formula & space group & method & result \\
\hline
GePt$_{9}$Zr$_{2}$ & P4/mmm & r2SCAN & 4d-projected local density of states at the Fermi level per eV per zirconium atom 0.027; 5d-projected local density of states at the Fermi level per eV per platinum atom 0.27; 4s-projected local density of states at the Fermi level per eV per germanium atom 0.006; 4p-projected local density of states at the Fermi level per eV per germanium atom 0.16 \\
As$_{2}$BaNb$_{2}$ & I4/mmm & r2SCAN & 5d-projected local density of states at the Fermi level per eV per barium atom 0.11; 4d-projected local density of states at the Fermi level per eV per niobium atom 0.81; 4s-projected local density of states at the Fermi level per eV per arsenic atom 0.019; 4p-projected local density of states at the Fermi level per eV per arsenic atom 0.18 \\
Ag$_{3}$Br$_{3}$F & Cmcm & r2SCAN+rVV10 & 4d-projected local density of states at the Fermi level per eV per silver atom 0.46; 4p-projected local density of states at the Fermi level per eV per bromine atom 0.62; 2p-projected local density of states at the Fermi level per eV per fluorine atom 0.15 \\
BaPt$_{2}$Sr$_{3}$ & C2/m & r2SCAN+rVV10 & 5d-projected local density of states at the Fermi level per eV per barium atom 0.48; 4d-projected local density of states at the Fermi level per eV per strontium atom 0.32; 5d-projected local density of states at the Fermi level per eV per platinum atom 0.046 \\